Calculated properties

Compound; Method; Remark; log10(kf/s⁻¹) at 200 °C; log10(kf/s⁻¹) at 300 °C; log10(kf/s⁻¹) at 400 °C
surface reaction CH₃Cl_ads → CH₃_ads + Cl_ads on single-crystal Cu(111); harmonic transition-state theory on RPBE//rev-vdW-DF2; the reactant is unbound in this method, so this means little; 5.4; 6.9; 7.9